First-principles data

[PET-OMat-S (machine-learned potential)] ordered AsSbSe₁.₅Te₁.₅ in No. 44: wavenumber of the lowest-lying optical phonon at the Brillouin zone centre (negative if imaginary) = -77.08 cm⁻¹
[PET-MAD-S 1.6 (machine-learned potential)] Mg₆STe₅ in No. 156: wavenumber of the lowest-lying optical phonon at the Brillouin zone centre (negative if imaginary) = 18.93 cm⁻¹
[GFN1-xTB (tight binding)] Ir₈Cu in No. 139: wavenumber of the lowest-lying optical phonon at the Brillouin zone centre (negative if imaginary) = -29.63 cm⁻¹
[WC] ordered Si₀.₅Sn₀.₅ in No. 186: wavenumber of the lowest-lying optical phonon at the Brillouin zone centre (negative if imaginary) = 43.26 cm⁻¹
[DFT (PBEsol)] LaLuO3 in P3m1, +1.5% uniaxial strain along [11-20], other dimensions held: wavenumber of the lowest-lying optical phonon at the Brillouin zone centre (negative if imaginary) = 97.24 cm⁻¹, relative permittivity ε_r (electronic contribution, averaged over directions) = 4.766, orientationally averaged refractive index in the long-wavelength limit = 2.183
[DFT (PBEsol)] Ti₃SnN in No. 63: wavenumber of the lowest-lying optical phonon at the Brillouin zone centre (negative if imaginary) = 99.35 cm⁻¹
[PBEsol+D3] CsZnInCl₆ in No. 149: wavenumber of the lowest-lying optical phonon at the Brillouin zone centre (negative if imaginary) = 44.62 cm⁻¹
[DFT (PBEsol)] Hf3CoBi in P21/m: wavenumber of the lowest-lying optical phonon at the Brillouin zone centre (negative if imaginary) = 49.26 cm⁻¹
[DFT (PBEsol)] Al₆AsSb₅ in No. 25: wavenumber of the lowest-lying optical phonon at the Brillouin zone centre (negative if imaginary) = 47.82 cm⁻¹
[SevenNet-0 (machine-learned potential)] CsScMgF6 in P312: wavenumber of the lowest-lying optical phonon at the Brillouin zone centre (negative if imaginary) = 54.65 cm⁻¹
[DFT (PBEsol)] AlNbO₄ (aluminium niobate) in No. 18: wavenumber of the lowest-lying optical phonon at the Brillouin zone centre (negative if imaginary) = 132.8 cm⁻¹, relative permittivity ε_r (electronic contribution, averaged over directions) = 5.524, orientationally averaged refractive index in the long-wavelength limit = 2.350
[vdW-DF-C09] Na₂CaGe in No. 225: wavenumber of the lowest-lying optical phonon at the Brillouin zone centre (negative if imaginary) = 97.27 cm⁻¹